Computed values

Within HSE06, Ga<sub>4</sub>Tl<sub>4</sub>S<sub>6</sub>TeSe in Cm (remark: doubtful: it relaxed to a cell whose proportions differ from the given one's by over 8%) is found to have an energy of mixing from Tl2Ga2S3Te and Tl2Ga2S3Se in the Pm structure of 0.832 meV/atom.